Computed values

[transition-state theory on optB88-vdW//r²SCAN+rVV10] amorphous SiO2 surface bearing 4.1 OH groups per nm², reaction O-[C4H12NSi]* + CoCp2 → O-Co(C5H5)* + [C4H12NSi]C5H5 (CoCp2 = bis(cyclopentadienyl)cobalt) at a full inhibitor layer of bis(dimethylamino)dimethylsilane (bound by SiMe2(NMe2)2 + H* → SiC4H12N* + C2H7N; 2.1 per nm²), less one molecule per cell,, A = 1.45 nm², P = 10 Pa (remark: not checked against measurements; from a constrained structure, not a true saddle; one patch of a glass that a learned potential made; the final products' energy is unknown; the reference layer relaxed to a lower form; the slab has a lower form; with estimated vibrations): base-10 logarithm of the per-site net rate in s⁻¹ at 150 °C, assuming no competing reactions = -29.7, base-10 logarithm of the per-site net rate in s⁻¹ at 250 °C, assuming no competing reactions = -24.2, base-10 logarithm of the per-site net rate in s⁻¹ at 350 °C, assuming no competing reactions = -20.4